An In atom (bonded to 6 O at 2.12 to 2.28 Å; 6.6 Å into the amorphous In3GaZn2O8 from the interface) in a stack of amorphous Al2O3 on amorphous In3GaZn2O8 was studied in HSE06 ΔSCF (remark: atoms' shifts narrowly missed their lab check; one small model of the interface), where its In 3d chemical shift from the average binding energy in the bulk-like region of the amorphous In<sub>3</sub>GaZn<sub>2</sub>O<sub>8</sub> equals -0.36 eV.
An In atom (neighbours O at 2.07, 2.14, 2.23, 2.25 and 2.30 Å; H at 1.77 Å; nearest metal In at 3.00 Å; 1.77 Å from the defect) at interstitial H (charge -1; as H on metal; nearest metals In at 1.8 Å, In at 2.2 Å, In at 2.5 Å, In at 3.0 Å and In at 3.1 Å) in amorphous In-Ga oxide (In:Ga = 3:1) was studied in HSE06 ΔSCF on r²SCAN geometries (remark: not checked against measurements; a learned potential made the glass; usually not the lowest form at this charge; without the cell's charged background, about 0.2 eV higher per unit of positive charge), where its ΔBE(In 3d) relative to the In mean in the defect-free film equals -0.56 eV.
The P<sub>In</sub> defect in zinc-blende InP (charge 0, atom: In with 4 P at 2.52 to 2.58 Å, 4.1 Å from the defect) was studied in PBEsol ΔSCF on r²SCAN geometries (remark: such values missed their lab check, which had only other elements; one k-point can split like atoms by about 0.3 eV), where its In 3d XPS chemical shift relative to the defect-free host equals -0.23 eV.
Within r²SCAN ΔSCF on HSE06 geometries, an In atom (bonded to 5 O at 2.07 to 2.46 Å; 0.4 Å into the amorphous InGa3Zn2O8 from the interface) in a stack of amorphous Al<sub>2</sub>O<sub>3</sub>/amorphous InGa<sub>3</sub>Zn<sub>2</sub>O<sub>8</sub> heterostructure (remark: atoms' shifts narrowly missed their lab check; one small model of the interface) is found to have an In 3d chemical shift from the average binding energy in the bulk-like region of the amorphous InGa<sub>3</sub>Zn<sub>2</sub>O<sub>8</sub> of 0.10 eV.
Within r²SCAN ΔSCF, an In atom (neighbours O at 2.05, 2.10, 2.10, 2.15 and 2.17 Å; nearest metal Ga at 3.00 Å) in amorphous In-Ga-Zn oxide (In:Ga:Zn = 5:1:3) (defect-free, quenched sample 3) (remark: not checked against measurements; a learned potential made the glass) is found to have a ΔBE(In 3d) relative to the In mean in the defect-free film of -0.16 eV.
Within PBEsol ΔSCF on r²SCAN geometries, the N<sub>i</sub> defect in indium gallium zinc oxide InGaZnO<sub>4</sub> (space group P2/m, monoclinic) (Ga and Zn ordered in rows, charge +3, atom: In with 6 O at 2.09 to 2.37 Å and 1 N at 2.33 Å, 2.3 Å from the defect) (remark: such values missed their lab check, which had only other elements) is found to have an In 3d core-level shift relative to the same site in the perfect crystal of 0.92 eV and an In 3d core-level shift with respect to the site-averaged pristine bulk value of 0.90 eV.
Within HSE06 ΔSCF on r²SCAN geometries, an In atom (with a share of the trapped electrons; neighbours O at 2.11, 2.18, 2.35, 2.42 and 2.43 Å; nearest metal Ga at 2.90 Å; 1.76 Å from the defect) at an O vacancy (charge 0; the missing O was bonded to 2 In and 1 Ga; nearest metals Ga at 1.6 Å, In at 1.8 Å, In at 1.9 Å, In at 3.1 Å and Ga at 3.3 Å) in a-InGaZnO (In:Ga:Zn = 4:2:3) (remark: not checked against measurements; a learned potential made the glass) is found to have a ΔBE(In 3d) relative to the In mean in the defect-free film of -0.08 eV.
Within HSE06 ΔSCF, an In atom (bonded to 7 O at 2.16 to 2.44 Å; 2.4 Å into the amorphous InGa3Zn2O8 from the interface) in a stack of amorphous HfO<sub>2</sub>/amorphous InGa<sub>3</sub>Zn<sub>2</sub>O<sub>8</sub> heterostructure (remark: atoms' shifts narrowly missed their lab check; one small model of the interface) is found to have an In 3d chemical shift from the average binding energy in the bulk-like region of the amorphous InGa<sub>3</sub>Zn<sub>2</sub>O<sub>8</sub> of 0.16 eV.